Calculated properties

DFT (PBE) predicts that MoVC (P3m1, trigonal) has a ρ of 7.470 g cm⁻³, a mean NN distance of 2.059 Å, a unit-cell edge length a of 2.985 Å, a lattice parameter c of 4.578 Å and an avg. NN distance at the Mo site (3 neighbors) of 2.109 Å.
DFT-LDA gives LuBiTi2O6 (P4/mmm, tetragonal) a ρ of 8.387 g cm⁻³, a mean NN distance of 2.057 Å, a unit-cell edge length a of 3.818 Å, a lattice parameter c of 7.819 Å and an avg. NN distance at the Ti site (6 neighbors) of 1.937 Å.
DFT (PBEsol) gives V2NbCN2 (Pm, monoclinic) a ρ of 6.447 g cm⁻³, a mean NN distance of 1.956 Å, a unit-cell edge length a of 4.961 Å, a cell length b of 2.785 Å, a lattice parameter c of 5.029 Å and a β (conventional cell) of 119.5 °.
DFT (PBEsol) predicts that AuPd3Sn4 (C2/m) has a ρ of 10.13 g cm⁻³, a mean NN distance of 2.715 Å, a unit-cell edge length a of 13.15 Å, a cell length b of 4.106 Å, a lattice parameter c of 7.160 Å and a β (conventional cell) of 122.8 °.
DFT (PBE) predicts that PdCo4Si10 (I4/mmm, tetragonal) has a ρ of 5.136 g cm⁻³, a mean NN distance of 2.321 Å, a unit-cell edge length a of 3.786 Å, a lattice parameter c of 28.11 Å and an avg. NN distance at the Pd site (8 neighbors) of 2.524 Å.
DFT-LDA predicts that LiLa4AgO8 (Cmmm) has a ρ of 7.263 g cm⁻³, a mean NN distance of 2.096 Å, a unit-cell edge length a of 5.300 Å, a cell length b of 13.01 Å, a lattice parameter c of 5.296 Å and an avg. NN distance at the Ag site (4 neighbors) of 1.919 Å.
DFT (PBEsol) predicts that Cd3Ag5 (Pm) has a ρ of 10.23 g cm⁻³, a mean NN distance of 2.864 Å, a unit-cell edge length a of 6.855 Å, a cell length b of 2.985 Å, a lattice parameter c of 6.961 Å and a β (conventional cell) of 92.14 °.
rev-vdW-DF2 gives PbSSe4 (Pmn21) a ρ of 5.869 g cm⁻³, a mean NN distance of 2.401 Å, a unit-cell edge length a of 6.970 Å, a cell length b of 6.107 Å, a lattice parameter c of 7.380 Å and an avg. NN distance at the Pb site (5 neighbors) of 3.150 Å.
DFT (PBEsol) predicts that rock salt SnAs (Fm-3m, cubic) has a ρ of 6.913 g cm⁻³, a mean NN distance of 2.854 Å, a unit-cell edge length a of 5.709 Å and an avg. NN distance at the Sn site (6 neighbors) of 2.854 Å. Experimentally, SnAs (Fm-3m) has a = 5.716 Å (B1).
PBE+D3(BJ) gives Sc4Se3Te3 (P2/m, monoclinic) a ρ of 5.145 g cm⁻³, a mean NN distance of 2.709 Å, a unit-cell edge length a of 6.791 Å, a cell length b of 3.930 Å, a lattice parameter c of 9.851 Å and a β (conventional cell) of 101.1 °.
DFT (PBE) predicts that InAlO3 (R3, rhombohedral) has a ρ of 5.827 g cm⁻³, a mean NN distance of 1.964 Å, a unit-cell edge length a of 5.216 Å and a lattice parameter c of 27.54 Å.
r2SCAN meta-GGA gives ThSb2 (P4/nmm, tetragonal) a ρ of 8.822 g cm⁻³, a mean NN distance of 3.187 Å, a unit-cell edge length a of 4.407 Å, a lattice parameter c of 9.217 Å and an average Sb-site bond length (first coordination sphere) of 3.241 Å. Experiment gives it a = 4.34, c = 9.15 Å (C38).